First-principles data

InGaZnO4 in the amorphous state, O atom (bonded to 2 In and 2 Zn; 3.25 Å from the defect) at an O vacancy (charge 0; the missing O was bonded to 1 In, 1 Ga and 1 Zn; nearest metals Zn at 1.7 Å, Ga at 1.7 Å, In at 2.5 Å, Ga at 2.6 Å and In at 2.9 Å) / LAK on r²SCAN geometries (remark: such values missed their lab check; a learned potential made the glass; includes a lasting rearrangement of the glass) / quadrupole coupling C_Q of ¹⁷O: 1.32 MHz